Simulation summary

amorphous MoO₃ (a proxy for native Mo oxide) versus amorphous SiO₂ at OH coverages of 4.1 and 4.1 nm⁻² respectively, initial uptake of Hf(NO3)4 with no inhibitor, precursor at 10 Pa | transition-state theory on optB88-vdW//r2SCAN+rVV10 (no better than guessing on published processes) (remark: r2SCAN+rVV10 missed its lab check on sticking probabilities; first steps on ideal surfaces, not a film's selectivity; one patch of a glass that a learned potential made; the slab has a lower form; this approach missed its lab check on selectivity) | lg of the uptake rate on surface-oxidised Mo relative to that on SiO₂, at 250 °C 2.4 | lg of the uptake rate on surface-oxidised Mo relative to that on SiO₂, at 350 °C 2.9